{"formula": "melt-quenched amorphous InGaZnO4 (quench rate 270 K/ps)", "case": "Zn atom (bonded to 3 O; to 4 O without the defect; 2.47 Å from the defect) at an O vacancy (charge 0; the missing O was bonded to 1 In, 1 Ga and 2 Zn; nearest metals Zn at 1.8 Å, Ga at 1.9 Å, In at 2.0 Å, Zn at 2.5 Å and Zn at 3.7 Å)", "xc": "LAK on r²SCAN geometries", "remark": "such values missed their lab check; a learned potential made the glass", "quadrupole coupling C_Q of ⁶⁷Zn [MHz]": 43.8}
{"formula": "C on Se's site beside a vacancy of Se across the layer in free-standing monolayer 2H-WSe2", "xc": "r²SCAN+rVV10", "remark": "a lower bound, as the guest's own compounds aren't counted; not checked against measurements", "formation energy when neutral (W-rich, with C from graphite) [eV]": 3.12, "formation energy when neutral (Se-rich, with C from graphite) [eV]": 4.74}
{"formula": "non-crystalline Al2O3 with 7.2 surface OH groups per square nanometer", "case": "reaction Ru(tmm)(CO)3 → Ru(tmm)(CO)2* + CO (Ru(tmm)(CO)3 = tricarbonyl(trimethylenemethane)ruthenium) at a full inhibitor layer of (dimethylamino)trimethylsilane (bound by SiMe3(NMe2) + H* → SiC3H9* + C2H7N; 2.7 per nm²), 1.11 nm² cell, gas at 10 Pa", "xc": "transition-state theory on optB88-vdW//r²SCAN+rVV10", "remark": "not checked against measurements; a higher saddle may lie on the way; from a constrained structure, not a true saddle; one patch of a glass that a learned potential made; the slab has a lower form; with estimated vibrations", "log10 of the net rate per site in s⁻¹, ignoring competing reactions (150 °C)": -29.9, "log10 of the net rate per site in s⁻¹, ignoring competing reactions (250 °C)": -24.3, "log10 of the net rate per site in s⁻¹, ignoring competing reactions (350 °C)": -20.4}
{"formula": "C", "sg": "Fd-3m", "case": "As on C's site next to a vacancy of C, charge +1, spin 1, about D3d symmetry", "xc": "r²SCAN on HSE06 geometries", "remark": "such values missed their lab check; not corrected for spin contamination", "zero-field splitting D (spin-spin part only) [MHz]": 798, "size of the zero-field splitting E (spin-spin part only) [MHz]": 0.00}
{"formula": "ethylenediamine-assisted hydrolysis of the Si–Si bond in the silicon cluster model SiH2(SiH3)-SiH3 in aqueous solution", "case": "3 further explicit waters, etchant at 1 mol/L, associative path", "xc": "ωB97M-V/C-PCM//B3LYP-D4", "remark": "this method missed its lab check", "Gibbs energy of the reactant complex relative to the separated reactants (25 °C) [kJ/mol]": 30.9, "Gibbs energy of the first transition state relative to the separated reactants (Si-O forms and H transfer, 25 °C) [kJ/mol]": 68.5, "Gibbs energy of the first intermediate relative to the separated reactants (adduct, 25 °C) [kJ/mol]": 59.1, "Gibbs energy of the second transition state relative to the separated reactants (Si-Si breaks, 25 °C) [kJ/mol]": 74.6, "Gibbs energy of the second intermediate relative to the separated reactants (with the bond broken and a new group on the center, 25 °C) [kJ/mol]": 63.3, "Gibbs energy of the third intermediate relative to the separated reactants (with the bond broken and a new group on the center, 25 °C) [kJ/mol]": 68.3}
{"formula": "heterostructure of SiO2 on 4H-SiC with (11-20) substrate orientation", "case": "Si atom (bonded to 4 C at 1.88 to 1.89 Å; 6.9 Å into the 4H-SiC from the interface) in a stack", "xc": "HSE06 ΔSCF", "remark": "atoms' shifts narrowly missed their lab check; one small model of the interface; the frozen core made Si's shifts 12% too large in test molecules", "core-level Si 2p binding-energy shift (relative to the mean line inside the 4H-SiC) [eV]": 0.01}
{"formula": "Hf(OMe)4 adsorbed on amorphous SiO2 with 2.1 OSiMe3 and 2.1 OH per nm²", "case": "coverage 0.69 per nm², intact", "xc": "RPBE-D3//r²SCAN+rVV10", "remark": "not checked against measurements; one small patch, and a learned potential made the glass; counts from the monomer, though the vapour can be largely dimers; the surface is metastable, as it has a lower form; at best metastable, as a reacted form is lower in r2SCAN+rVV10", "adsorption energy (negative if bound) [eV]": -1.01}
{"formula": "Ni3Sn2", "sg": "Pnma, no. 62", "case": "r2SCAN structure, axes b < a < c", "xc": "LAK", "mean Fermi velocity [×10⁵ m/s]": 4.04}
{"formula": "Cp adsorbed on W(110)", "xc": "rev-vdW-DF2", "net Bader charge on the adsorbate [e]": -1.03, "work function change on adsorption (one adsorbate per 1.14 nm²) [eV]": -0.74, "highest harmonic wavenumber of the adsorbate [cm-1]": 3118}
{"formula": "non-crystalline Si3N4 with 4.3 surface NH2 and 4.3 surface NH per square nanometer", "case": "reaction [C6H5S]* + HfCp(NMe2)3 → NMe2* + [C6H5S]Hf(C5H5)(NMe2)2 (HfCp(NMe2)3 = (cyclopentadienyl)tris(dimethylamido)hafnium) at a full inhibitor layer of benzenethiol (bound by PhSH + NH2* → C6H5S* + NH3; 3.4 per nm²), less one molecule per cell,, 1.16 nm² cell, gas at 10 Pa", "xc": "transition-state theory on r²SCAN+rVV10", "remark": "not checked against measurements; from a constrained structure, not a true saddle; its edge-sharing tetrahedra may be unusually reactive; one patch of a glass that a learned potential made; the final products' energy is unknown; the slab has a lower form; with estimated vibrations", "log10 of the net rate per site in s⁻¹, ignoring competing reactions (150 °C)": -45.2, "log10 of the net rate per site in s⁻¹, ignoring competing reactions (250 °C)": -37.6, "log10 of the net rate per site in s⁻¹, ignoring competing reactions (350 °C)": -32.4}
{"formula": "wurtzite AlN with Ti on 8.33% of the cation sites and C on 8.33% of the anion sites", "case": "stress-free, one quasi-random Al44Ti4C4N44 cell, single domain", "xc": "DFT-PBEsol", "remark": "not checked against measurements", "elastic constant C11 [GPa]": 357, "elastic constant C12 [GPa]": 141, "elastic constant C13 [GPa]": 117, "elastic constant C33 [GPa]": 302, "elastic constant C44 [GPa]": 107}
{"formula": "hydroxylated monoclinic HfO2(-111), with 2.3 terminal OH and 2.3 bridging OH per nm²", "case": "reaction (O)2Hf(NEtMe)2* + H2O → (O)2Hf(NEtMe)(OH)* + HNEtMe (co-reactant's ligand exchange; following O-H* + Hf(NEtMe)4 → O-Hf(NEtMe)3* + HNEtMe and then O-H* + O-Hf(NEtMe)3* → (O)2Hf(NEtMe)2* + HNEtMe; the grafted Hf is bonded to three O of the surface), 1.31 nm² cell", "xc": "transition-state theory on RPBE//r²SCAN+rVV10", "remark": "r2SCAN+rVV10 missed its lab check on barriers; the products lie above the transition state", "log10 of the rate constant of crossing the barrier in s⁻¹ (from the adsorbed state, 100 °C)": 5.7, "log10 of the rate constant of crossing the barrier in s⁻¹ (from the adsorbed state, 200 °C)": 7.2, "log10 of the rate constant of crossing the barrier in s⁻¹ (from the adsorbed state, 300 °C)": 8.2, "log10 of the rate constant of crossing the barrier in s⁻¹ (from the adsorbed state, 400 °C)": 8.9}
{"formula": "the aqueous cleavage of the Si-Si bond of SiH2(OH)-SiH2CH3 (a cluster model of carbon-doped silicon) by HF", "case": "3 further explicit waters, etchant at 1 mol/L, associative path", "xc": "r²SCAN-D4/SMD//B3LYP-D4", "remark": "this method missed its lab check; the change with temperature is unreliable", "log10 of the Eyring rate per bond in s⁻¹ (80 °C, 1 mol/L of etchant)": -2.9}
{"formula": "the reaction CH3CHCH2* → CH3CHCH* + H* on Al/Sc-terminated Al3Sc(111)", "xc": "RPBE//rev-vdW-DF2", "remark": "not checked against measurements", "reaction energy (each species adsorbed separately) [eV]": 0.00}
{"formula": "gaseous SiF4(py)⁺", "case": "doublet, in loosely held pieces, cation of: tetrafluoro(pyridine)silicon", "xc": "ωB97X-D3(BJ)", "Hirshfeld charge on the Si atom [e]": 0.70, "least positive Hirshfeld charge on one F atom [e]": -0.17, "most positive Hirshfeld charge on one F atom [e]": -0.15, "Hirshfeld spin population on the Si atom": 0.01, "lowest Hirshfeld spin population on one F atom": 0.00, "highest Hirshfeld spin population on one F atom": 0.01}
{"formula": "NF3 on an initially clean TiO2(101) surface, anatase polymorph", "case": "coverage 0.86 per nm², reacted: split into NO (with O from the surface, unbound) and 3 × F (on Ti), 3 F-N bonds opened", "xc": "HSE06-D3//r²SCAN+rVV10", "remark": "not checked against measurements; other products may be lower", "reactive adsorption energy from the gas (negative if exothermic) [eV]": -4.33}